Calculated properties

Bi2TmO4Cl in P4/mmm was studied in r2SCAN, where its number of 5d electrons per thulium atom in filled states equals 1.1, its thulium 5d band centre (filled states only, valence band top at zero) equals -3.03 eV, its number of 6s electrons per bismuth atom in filled states equals 1.7, its bismuth 6s band centre (filled states only, valence band top at zero) equals -8.16 eV, its number of 6p electrons per bismuth atom in filled states equals 1.4 and its bismuth 6p band centre (filled states only, valence band top at zero) equals -3.44 eV.
ScCuSn2 in Cmcm was studied in r2SCAN, where its number of 3d electrons per scandium atom in filled states equals 1.9, its occupied Sc 3d band centre relative to E_F equals -1.75 eV, its number of 3d electrons per copper atom in filled states equals 9.7, its occupied Cu 3d band centre relative to E_F equals -3.80 eV, its number of 5s electrons per tin atom in filled states equals 1.5 and its occupied Sn 5s band centre relative to E_F equals -7.87 eV.
NiNb2Ge2 in C2/m was studied in r2SCAN, where its number of 4p electrons per germanium atom in filled states equals 2.9 and its occupied Ge 4p band centre relative to E_F equals -4.30 eV.
Within r2SCAN+rVV10, C14H15BrN2O in P-1 is found to have a number of 2p electrons per nitrogen atom in filled states of 3.3, a nitrogen 2p band centre (filled states only, valence band top at zero) of -5.48 eV, a number of 4p electrons per bromine atom in filled states of 5.0 and a bromine 4p band centre (filled states only, valence band top at zero) of -3.16 eV.
Within r2SCAN, Sr3LaPt2 in C2/m is found to have a number of 5d electrons per lanthanum atom in filled states of 2.3, an occupied La 5d band centre relative to E_F of -2.40 eV, a number of 4f electrons per lanthanum atom in filled states of 0.2, an occupied La 4f band centre relative to E_F of -3.02 eV, a number of 5d electrons per platinum atom in filled states of 9.3 and an occupied Pt 5d band centre relative to E_F of -3.24 eV.
Within r2SCAN, Cu4ZrHf2Si4 in Immm is found to have a number of 3p electrons per silicon atom in filled states of 3.2 and an occupied Si 3p band centre relative to E_F of -4.19 eV.
GaMg2Ca5 in Pbam was studied in r2SCAN, where its number of 4s electrons per gallium atom in filled states equals 1.7, its occupied Ga 4s band centre relative to E_F equals -5.70 eV, its number of 4p electrons per gallium atom in filled states equals 3.6 and its occupied Ga 4p band centre relative to E_F equals -1.15 eV.
Within r2SCAN, AgPd in C2/m is found to have a number of 4d electrons per palladium atom in filled states of 9.5, an occupied Pd 4d band centre relative to E_F of -2.00 eV, a number of 4d electrons per silver atom in filled states of 9.8 and an occupied Ag 4d band centre relative to E_F of -4.30 eV.